Calculated properties

r2SCAN+rVV10 gives Tl2Y2Te3Se [No. 156] a ΔHf of -1.32 eV/atom.
r2SCAN gives LaBiO2S [No. 156] a ΔHf of -2.21 eV/atom.
r2SCAN+rVV10 gives RbTl2IrBr6 [No. 59] a ΔHf of -0.87 eV/atom.
r2SCAN gives ZrSnGe2O7 [No. 5] a ΔHf of -2.19 eV/atom.
r2SCAN predicts that Sc2FeAu [No. 123] has a ΔHf of -0.42 eV/atom.
r2SCAN+rVV10 gives FeZrTe2 [No. 53] a ΔHf of -0.62 eV/atom.
r2SCAN gives BaSnGe [No. 194] a ΔHf of -0.63 eV/atom.
r2SCAN predicts that ZrTi2N3 [No. 71] has a ΔHf of -1.89 eV/atom.
r2SCAN+rVV10 predicts that K3USn2Se6 [C2/m] has a ΔHf of -1.19 eV/atom.
r2SCAN predicts that Hg2P3Cl [No. 15] has a ΔHf of -0.29 eV/atom.
r2SCAN gives TiTaSnC [No. 187] a ΔHf of -0.60 eV/atom.
r2SCAN gives YPt2In7 [No. 139] a ΔHf of -0.59 eV/atom.
r2SCAN+rVV10 gives FrSm2CuS4 [No. 63] a ΔHf of -1.89 eV/atom.
r2SCAN predicts that Ba2Pt6SbP [C2/m] has a ΔHf of -0.78 eV/atom.
r2SCAN predicts that Ti4W2Ge3C3 [No. 15] has a ΔHf of -0.61 eV/atom.
r2SCAN+rVV10 gives C14H14BrFO [P1] a ΔHf of -0.16 eV/atom.
r2SCAN predicts that CdO [No. 87] has a ΔHf of -1.09 eV/atom. Experimentally, CdO (monteponite, Fm-3m) has a formation enthalpy of -61.7 kcal/mol (298 K).
r2SCAN+rVV10 gives Nd5Sb3 [No. 193] a ΔHf of -1.16 eV/atom.
r2SCAN predicts that ScCu8Au3 [P3m1] has a ΔHf of -0.15 eV/atom.
r2SCAN gives Zr3TiZn8 [No. 160] a ΔHf of -0.35 eV/atom.
r2SCAN predicts that Mg2ScUN4 [P2/m] has a ΔHf of -1.52 eV/atom.
r2SCAN+U gives BaCo(PO4)2 [No. 148] a ΔHf of -2.33 eV/atom.
r2SCAN gives K2Be2F7 [C2/m] a ΔHf of -3.01 eV/atom.
r2SCAN gives Y2Sc2O [No. 123] a ΔHf of -1.21 eV/atom.